First-principles data

We ran r²SCAN on TiRh₂Au (space group P4/mmm, #123) and found that its magnetic moment is 0.12 μB per atom.
We ran r2SCAN+U on Bi₂FePd₃O₈ (space group P1̄, #2) and found that its magnetic moment is 0.35 μB per atom.
When V₂Co (space group P4₂/mnm, #136) is calculated with r²SCAN, the magnetic moment is 0.00 μB per atom.
When Mn₂Pd₆Sb (space group C2/m, #12) is calculated with r²SCAN, the magnetic moment is 0.00 μB per atom.
We ran r²SCAN on Ni2RhTe2 (space group P21/m) and found that its magnetic moment is 0.00 μB per atom.
When Lu₄Os₇Ge₆ (space group Im3̄m, #229) is calculated with r²SCAN, the magnetic moment is 0.09 μB per atom.
We ran r²SCAN on Y₂Fe₃Si₅ (space group Ibam, #72) and found that its magnetic moment is 0.00 μB per atom.
We ran r²SCAN on V2Al3 (space group P4/m) and found that its magnetic moment is 0.00 μB per atom.
When CdIr2F12 (space group C2/c) is calculated with r²SCAN, the magnetic moment is 0.00 μB per atom.
When Li₂YbPuF₈ (space group I4̄, #82) is calculated with r²SCAN, the magnetic moment is 0.33 μB per atom.
We ran r²SCAN on Eu₄N₂HBr (space group R3̄m, #166) and found that its magnetic moment is 3.50 μB per atom.
We ran r2SCAN+U on VF₂ (space group P4₂/mnm, #136) and found that its magnetic moment is 0.00 μB per atom.